Relaxed structures from a DFT study of O on As's site at the perfect screw dislocation in GaAs (F-43m)

They can include metastable forms and reference structures, such as a clean host or a free molecule. Learned potentials proposed many of the starting structures, and made any amorphous part.

The defect in the dipole's cell (As287Ga288O, charge +1), relaxed in r2SCAN:
576
Lattice="21.2493 -19.6576 2.0034 20.655 19.6576 -2.0062 0 0 16.0337" pbc="T T T"
Ga 30.106 10.238 -0.971
As 27.777 9.468 -0.755
Ga 13.838 6.876 -0.677
As 13.84 9.332 -0.747
As 25.47 6.183 -0.564
Ga 16.147 10.181 -0.612
Ga 23.124 10.262 -0.569
As 16.141 12.65 -0.579
Ga 25.427 13.56 -0.593
As 18.512 6.122 -0.507
Ga 20.823 6.965 -0.489
As 20.81 9.422 -0.532
As 23.11 12.72 -0.509
Ga 18.455 13.487 -0.488
Ga 18.543 3.669 -0.361
As 18.419 15.944 -0.339
Ga 20.724 16.794 -0.303
As 20.601 19.242 -0.055
Ga 40.646 0.411 -0.008
Ga 5.772 0.481 0.114
Ga 30.094 0.562 0.312
As 25.716 -3.652 0.386
Ga 14.124 -2.953 0.382
As 5.679 2.92 0.386
Ga 35.973 3.664 0.447
Ga 28.029 -2.805 0.476
As 33.696 2.747 0.596
Ga 7.998 3.689 0.622
As 11.853 -3.878 0.695
As 8.005 6.156 0.734
As 30.401 -6.956 0.841
Ga 11.811 -6.292 0.774
Ga 31.285 6.973 0.914
As 10.332 9.393 0.984
As 31.292 9.427 0.987
As 9.459 -6.965 1.12
Ga 10.326 6.93 1.064
Ga 32.706 -6.167 1.205
As 28.945 6.256 1.218
Ga 12.662 10.161 1.209
As 32.696 -3.681 1.311
As 12.726 2.781 1.331
Ga 28.958 3.834 1.293
Ga 26.616 10.283 1.293
As 15.018 6.086 1.373
Ga 24.305 7 1.448
As 17.319 9.386 1.413
As 24.296 9.457 1.42
As 26.613 12.744 1.364
Ga 14.969 13.459 1.417
Ga 7.035 -2.768 1.528
Ga 15.032 3.627 1.52
As 21.994 6.157 1.523
Ga 17.33 6.924 1.469
Ga 19.633 10.223 1.468
As 19.615 12.681 1.515
Ga 21.927 13.521 1.517
As 4.732 -3.638 1.585
Ga 35.002 -2.895 1.577
As 26.673 2.909 1.577
As 10.707 -0.566 1.663
As 19.718 2.85 1.679
Ga 22.019 3.701 1.665
As 21.884 15.975 1.674
As 34.914 -0.45 1.818
Ga 12.945 0.367 1.92
Ga 26.645 0.441 1.887
As 17.512 -0.451 2.023
As 24.372 -0.392 1.976
Ga 2.242 0.439 1.994
Ga 19.808 0.404 1.968
Ga 37.227 0.385 2.027
As 6.943 -0.334 2.097
As 19.988 -16.802 2.295
Ga 22.299 -15.954 2.308
As 22.207 -3.687 2.286
Ga 17.576 -2.901 2.274
Ga 24.509 -2.833 2.322
As 22.277 -13.5 2.445
As 19.928 -6.981 2.441
Ga 22.238 -6.139 2.445
As 15.274 -3.746 2.404
As 37.165 2.829 2.386
Ga 4.525 3.727 2.406
Ga 17.631 -12.725 2.496
Ga 24.59 -12.664 2.518
As 17.624 -10.27 2.544
As 24.591 -10.206 2.548
Ga 19.938 -9.435 2.492
Ga 15.283 -6.198 2.54
As 15.312 -13.545 2.602
As 26.911 -6.908 2.606
As 29.27 -3.634 2.615
Ga 10.609 -2.911 2.615
Ga 26.904 -9.365 2.681
As 9.17 3.008 2.724
Ga 12.967 -9.463 2.763
As 12.97 -7.016 2.775
Ga 29.24 -6.105 2.788
Ga 32.477 3.646 2.752
As 32.48 6.111 2.837
Ga 30.05 0.61 2.919
Ga 30.111 10.255 3.044
Ga 9.063 0.604 3.071
As 11.52 6.102 3.136
As 33.917 -7.043 3.198
Ga 8.286 -6.096 3.19
Ga 11.521 3.634 3.23
As 30.132 3.014 3.255
Ga 13.839 6.908 3.334
Ga 27.783 7.013 3.277
As 13.83 9.371 3.263
As 27.784 9.468 3.271
As 8.309 -3.626 3.365
Ga 31.556 -2.918 3.372
As 25.47 6.189 3.447
Ga 16.146 10.19 3.401
Ga 23.119 10.257 3.439
As 16.139 12.651 3.43
Ga 25.42 13.552 3.408
As 36.212 -3.739 3.545
As 18.506 6.111 3.495
Ga 20.817 6.959 3.516
As 20.804 9.418 3.472
As 23.104 12.714 3.496
Ga 18.45 13.488 3.53
Ga 3.533 -2.83 3.647
As 16.221 2.808 3.584
Ga 18.533 3.654 3.645
Ga 25.495 3.735 3.565
Ga 38.513 -2.893 3.692
As 23.193 2.89 3.687
As 18.417 15.943 3.68
Ga 20.72 16.797 3.716
As 27.928 -0.331 3.881
As 3.357 -0.391 3.984
As 20.978 -0.42 3.996
As 38.45 -0.446 3.963
Ga 16.272 0.369 3.967
Ga 23.259 0.441 3.964
Ga 33.898 0.387 4.035
Ga 40.74 0.412 4.008
As 20.625 19.244 4.001
As 13.941 -0.481 4.07
Ga 5.632 0.437 4.072
As 23.467 -16.772 4.287
Ga 18.819 -15.986 4.334
As 18.745 -3.722 4.292
Ga 21.046 -2.869 4.262
As 31.679 -0.572 4.318
Ga 18.767 -6.175 4.44
As 25.696 -3.638 4.391
Ga 14.08 -2.925 4.389
Ga 27.994 -2.766 4.446
As 5.7 2.905 4.395
As 18.801 -13.532 4.477
As 25.755 -13.477 4.528
Ga 21.114 -12.692 4.459
As 21.106 -10.236 4.499
Ga 23.421 -9.398 4.535
As 16.457 -7.013 4.529
As 23.414 -6.94 4.475
Ga 35.99 3.646 4.457
Ga 16.46 -9.466 4.566
Ga 25.728 -6.098 4.565
As 33.688 2.792 4.644
Ga 14.144 -12.742 4.652
Ga 28.07 -12.661 4.699
As 14.146 -10.294 4.717
As 28.073 -10.207 4.706
As 11.743 -3.656 4.681
Ga 7.99 3.828 4.681
Ga 11.759 -6.14 4.776
As 7.983 6.25 4.757
Ga 30.398 -9.433 4.936
As 30.409 -6.977 4.852
Ga 31.284 6.942 4.912
As 10.336 9.404 4.992
As 31.29 9.403 4.988
As 9.45 -6.94 5.139
Ga 10.33 6.945 5.069
Ga 32.757 -6.307 5.195
As 28.965 6.165 5.24
Ga 12.662 10.169 5.248
As 32.806 -3.891 5.278
Ga 26.603 10.291 5.299
As 12.718 2.73 5.368
Ga 28.96 3.7 5.356
As 15.012 6.065 5.375
As 17.325 9.365 5.411
As 24.29 9.451 5.428
As 26.595 12.743 5.375
Ga 14.973 13.445 5.434
Ga 7.048 -2.809 5.505
Ga 15.028 3.6 5.535
As 21.988 6.158 5.53
Ga 17.329 6.905 5.475
Ga 24.299 6.994 5.459
Ga 19.636 10.217 5.477
As 19.623 12.678 5.524
Ga 21.935 13.523 5.526
As 4.731 -3.652 5.586
Ga 35.067 -2.946 5.576
As 26.647 2.926 5.589
Ga 9.02 0.549 5.679
As 19.716 2.851 5.684
Ga 22.019 3.703 5.669
As 21.894 15.98 5.685
As 35.132 -0.499 5.943
Ga 19.795 0.402 5.947
Ga 26.756 0.488 5.864
As 17.51 -0.459 5.971
As 6.804 -0.39 6.031
As 24.454 -0.378 5.989
Ga 37.371 0.388 6.029
Ga 12.848 0.326 6.133
Ga 2.265 0.44 6.055
As 20.002 -16.801 6.298
Ga 22.305 -15.955 6.312
As 22.216 -3.679 6.304
Ga 17.567 -2.906 6.269
Ga 24.519 -2.82 6.342
As 15.266 -3.756 6.384
As 37.195 2.822 6.392
Ga 4.524 3.728 6.39
As 22.285 -13.501 6.452
Ga 17.632 -12.723 6.506
Ga 24.596 -12.663 6.527
Ga 19.94 -9.432 6.504
As 19.932 -6.976 6.456
Ga 15.279 -6.209 6.534
Ga 22.244 -6.134 6.457
As 15.318 -13.557 6.614
As 17.626 -10.268 6.558
As 24.588 -10.209 6.555
As 26.9 -6.932 6.608
As 29.222 -3.658 6.587
Ga 12.961 -9.472 6.737
Ga 26.906 -9.39 6.681
As 12.96 -7.019 6.722
As 9.161 2.863 6.656
Ga 29.216 -6.116 6.779
Ga 10.606 -3.012 6.828
Ga 32.434 3.641 6.793
As 31.669 -0.596 6.918
As 32.466 6.105 6.855
Ga 30.108 10.231 7.049
As 10.688 -0.588 7.084
As 11.503 6.091 7.138
Ga 8.265 -6.106 7.212
Ga 31.554 -3.02 7.154
Ga 11.474 3.629 7.205
As 33.912 -7.034 7.26
As 30.131 2.867 7.338
Ga 13.836 6.871 7.337
Ga 27.777 7.02 7.255
As 13.841 9.325 7.263
As 27.776 9.466 7.263
As 8.265 -3.648 7.404
Ga 16.158 10.147 7.403
Ga 23.123 10.261 7.447
As 16.164 12.601 7.416
Ga 25.427 13.559 7.424
As 18.512 6.12 7.507
As 25.47 6.183 7.455
Ga 20.823 6.962 7.527
As 20.809 9.419 7.482
As 23.11 12.719 7.507
Ga 18.46 13.478 7.542
As 36.215 -3.755 7.586
As 16.244 2.813 7.599
Ga 25.49 3.728 7.605
Ga 38.51 -2.898 7.714
Ga 3.545 -2.823 7.655
As 23.185 2.89 7.696
Ga 18.544 3.667 7.655
As 18.421 15.938 7.695
Ga 20.721 16.793 7.727
Ga 33.81 0.324 7.924
Ga 23.25 0.44 7.949
As 38.443 -0.453 8.025
As 3.447 -0.382 8.024
As 20.951 -0.416 7.994
As 27.805 -0.383 7.971
Ga 16.432 0.377 7.97
As 20.586 19.237 8.033
As 14.187 -0.504 8.057
Ga 40.722 0.41 8.051
Ga 5.76 0.479 8.14
As 23.466 -16.766 8.301
Ga 18.838 -15.98 8.34
As 18.73 -3.717 8.299
Ga 21.032 -2.865 8.268
Ga 30.016 0.552 8.316
Ga 18.756 -6.171 8.448
As 25.706 -3.655 8.405
Ga 14.123 -2.954 8.398
As 5.675 2.919 8.405
As 18.809 -13.529 8.482
As 25.76 -13.474 8.54
Ga 21.119 -12.69 8.464
As 21.11 -10.237 8.507
Ga 23.422 -9.4 8.544
As 16.443 -7.008 8.539
As 23.414 -6.945 8.485
Ga 28.015 -2.804 8.484
Ga 35.989 3.62 8.453
Ga 16.449 -9.464 8.575
Ga 25.727 -6.109 8.571
As 33.684 2.734 8.627
Ga 7.994 3.686 8.639
Ga 14.134 -12.739 8.656
Ga 28.068 -12.638 8.744
As 14.126 -10.277 8.723
As 28.074 -10.187 8.731
As 11.852 -3.878 8.711
Ga 11.809 -6.292 8.79
As 8.001 6.152 8.752
Ga 30.405 -9.423 8.946
As 30.402 -6.956 8.851
Ga 31.295 6.947 8.931
As 10.327 9.383 8.998
As 31.296 9.408 9.004
As 9.459 -6.97 9.138
Ga 10.323 6.921 9.08
Ga 32.708 -6.166 9.204
As 28.948 6.251 9.238
Ga 12.658 10.139 9.22
As 32.701 -3.677 9.293
As 12.725 2.779 9.347
Ga 28.962 3.829 9.315
Ga 26.616 10.28 9.31
As 15.017 6.082 9.388
As 17.324 9.37 9.434
As 24.296 9.455 9.436
As 26.614 12.742 9.38
Ga 14.987 13.35 9.406
Ga 7.034 -2.768 9.546
Ga 15.031 3.624 9.536
As 21.994 6.156 9.541
Ga 17.332 6.912 9.489
Ga 24.305 6.999 9.466
Ga 19.636 10.211 9.487
As 19.623 12.668 9.535
Ga 21.933 13.515 9.537
As 4.731 -3.639 9.602
Ga 35.017 -2.914 9.567
As 26.675 2.909 9.6
As 10.706 -0.567 9.678
As 19.717 2.851 9.697
Ga 22.02 3.7 9.684
As 21.89 15.968 9.695
Ga 12.944 0.365 9.936
Ga 26.645 0.443 9.932
As 17.512 -0.452 10.041
As 34.911 -0.486 10.046
As 24.372 -0.391 10.01
Ga 2.229 0.436 10.048
Ga 19.807 0.404 9.988
Ga 37.216 0.378 10.026
As 6.942 -0.334 10.117
As 20.002 -16.799 10.313
Ga 22.306 -15.948 10.326
As 22.207 -3.687 10.306
Ga 17.575 -2.902 10.292
Ga 24.509 -2.832 10.345
As 15.272 -3.748 10.42
As 37.166 2.823 10.412
Ga 4.521 3.724 10.427
As 22.283 -13.495 10.462
Ga 17.628 -12.733 10.509
Ga 24.595 -12.661 10.535
Ga 19.937 -9.438 10.51
As 19.927 -6.983 10.459
Ga 22.238 -6.14 10.463
As 15.312 -13.575 10.609
As 17.622 -10.277 10.56
As 24.594 -10.202 10.564
As 26.913 -6.904 10.622
Ga 15.282 -6.2 10.556
As 29.273 -3.625 10.628
Ga 10.609 -2.911 10.63
Ga 26.906 -9.362 10.695
As 9.169 3.008 10.741
Ga 12.966 -9.467 10.776
As 12.969 -7.02 10.79
Ga 29.243 -6.101 10.795
Ga 32.49 3.611 10.763
Ga 30.112 0.599 10.925
As 32.49 6.086 10.862
Ga 9.065 0.603 11.087
Ga 30.112 10.252 11.056
As 33.909 -7.065 11.203
Ga 8.287 -6.098 11.205
Ga 11.52 3.631 11.247
As 11.518 6.098 11.153
Ga 31.571 -2.91 11.34
As 30.146 3.003 11.275
Ga 27.785 7.01 11.295
As 13.828 9.363 11.279
As 27.785 9.466 11.287
As 8.31 -3.628 11.38
Ga 13.839 6.9 11.351
Ga 16.15 10.166 11.424
Ga 25.425 13.549 11.424
As 36.257 -3.84 11.483
As 18.505 6.11 11.518
As 25.471 6.19 11.466
Ga 20.817 6.955 11.534
As 20.807 9.412 11.491
Ga 23.121 10.253 11.456
As 16.144 12.627 11.45
As 23.11 12.709 11.514
Ga 18.456 13.472 11.545
As 16.22 2.807 11.601
Ga 25.498 3.735 11.586
Ga 38.516 -2.892 11.727
Ga 3.537 -2.834 11.667
As 23.195 2.891 11.708
Ga 18.532 3.654 11.665
As 18.423 15.931 11.697
Ga 20.725 16.791 11.733
As 27.979 -0.33 11.909
As 3.365 -0.396 12.015
As 20.977 -0.419 12.018
Ga 16.269 0.369 11.984
Ga 23.258 0.443 11.992
As 20.6 19.237 12.018
As 13.939 -0.482 12.086
As 38.278 -0.454 12.059
Ga 5.638 0.437 12.097
Ga 40.63 0.399 12.079
As 23.463 -16.773 12.31
Ga 18.82 -15.986 12.345
As 18.745 -3.722 12.31
Ga 21.046 -2.868 12.281
As 25.707 -3.635 12.41
Ga 14.079 -2.925 12.406
As 31.802 -0.578 12.359
Ga 34.061 0.399 12.376
As 5.7 2.904 12.414
As 18.801 -13.532 12.492
As 25.752 -13.48 12.547
Ga 21.115 -12.691 12.475
As 21.108 -10.235 12.516
As 16.456 -7.014 12.545
As 23.418 -6.937 12.492
Ga 18.766 -6.175 12.457
Ga 28.009 -2.762 12.469
Ga 35.995 3.692 12.475
Ga 16.46 -9.467 12.581
Ga 23.423 -9.396 12.552
Ga 25.733 -6.095 12.582
Ga 14.145 -12.745 12.653
Ga 28.066 -12.667 12.717
As 14.146 -10.297 12.728
As 28.065 -10.214 12.723
As 11.743 -3.657 12.697
As 33.703 2.828 12.704
Ga 7.991 3.826 12.699
Ga 11.758 -6.141 12.79
As 7.982 6.248 12.775
As 30.387 -6.997 12.867
Ga 31.286 6.946 12.921
Ga 30.391 -9.454 12.953
As 10.333 9.399 13.011
As 31.29 9.406 13.001
Ga 10.329 6.94 13.088
As 9.45 -6.943 13.153
Ga 32.738 -6.384 13.209
As 32.721 -3.95 13.289
As 28.97 6.162 13.256
Ga 12.662 10.155 13.267
Ga 26.604 10.291 13.315
As 12.719 2.73 13.386
Ga 28.971 3.696 13.375
As 15.012 6.066 13.394
As 17.323 9.369 13.442
As 24.292 9.451 13.446
As 26.598 12.742 13.392
Ga 14.963 13.432 13.44
Ga 35.055 -3.466 13.503
Ga 7.055 -2.811 13.519
As 21.988 6.158 13.548
Ga 17.327 6.907 13.498
Ga 24.299 6.994 13.476
Ga 19.637 10.213 13.494
As 19.625 12.673 13.54
Ga 21.939 13.519 13.54
As 4.739 -3.656 13.602
As 26.657 2.922 13.607
Ga 15.029 3.601 13.553
Ga 9.03 0.551 13.694
As 19.715 2.851 13.702
Ga 22.018 3.705 13.686
As 21.903 15.975 13.697
Ga 26.786 0.484 13.888
As 17.506 -0.459 13.988
As 6.819 -0.391 14.046
As 24.472 -0.375 14.008
Ga 19.79 0.402 13.964
O 35.088 0.072 14.056
Ga 2.251 0.44 14.07
Ga 37.017 0.422 14.088
Ga 12.85 0.326 14.15
As 19.981 -16.807 14.32
Ga 22.294 -15.965 14.331
As 22.222 -3.676 14.32
Ga 17.566 -2.906 14.285
As 15.265 -3.756 14.401
Ga 24.526 -2.817 14.359
As 37.158 2.857 14.423
Ga 4.522 3.727 14.407
As 22.278 -13.508 14.47
Ga 17.639 -12.713 14.52
Ga 24.591 -12.666 14.545
Ga 19.943 -9.428 14.521
As 19.935 -6.973 14.472
Ga 22.248 -6.132 14.474
As 15.32 -13.524 14.628
As 17.629 -10.261 14.574
As 24.588 -10.209 14.572
As 26.907 -6.925 14.626
Ga 15.279 -6.208 14.55
As 29.251 -3.644 14.609
Ga 12.961 -9.471 14.749
Ga 26.907 -9.387 14.7
As 12.96 -7.018 14.737
As 9.165 2.864 14.673
Ga 29.228 -6.109 14.804
Ga 10.608 -3.013 14.845
Ga 32.444 3.692 14.832
As 31.784 -0.593 14.901
As 32.465 6.143 14.876
As 10.692 -0.589 15.103
Ga 8.267 -6.105 15.227
Ga 31.585 -3.012 15.217
Ga 11.477 3.631 15.223
As 11.505 6.094 15.157
As 33.901 -7.045 15.285
Ga 27.776 7.021 15.268
As 8.268 -3.649 15.42
As 30.15 2.876 15.357
As 36.201 -3.717 15.602
As 16.244 2.814 15.617
Ga 25.49 3.728 15.617
Ga 38.52 -2.883 15.709
Ga 3.554 -2.825 15.666
Ga 33.978 0.392 15.682
As 23.185 2.89 15.71
As 3.462 -0.383 16.022
As 20.95 -0.416 16.007
As 27.867 -0.381 15.981
As 38.319 -0.443 15.985
Ga 16.432 0.379 15.988
Ga 23.248 0.44 15.958
As 14.188 -0.503 16.075
As 23.461 -16.769 16.319
As 18.731 -3.714 16.314
Ga 21.033 -2.864 16.282
Ga 18.826 -15.989 16.358
As 18.798 -13.535 16.5
Ga 21.112 -12.696 16.482
As 21.108 -10.24 16.523
As 23.417 -6.945 16.502
Ga 18.758 -6.168 16.464
As 25.758 -13.475 16.557
Ga 16.452 -9.457 16.592
Ga 23.421 -9.402 16.562
As 16.445 -7.003 16.555
Ga 25.731 -6.108 16.59
Ga 14.136 -12.718 16.677
As 14.128 -10.262 16.74
As 28.073 -10.188 16.749
Ga 28.066 -12.638 16.761
Ga 30.405 -9.423 16.966
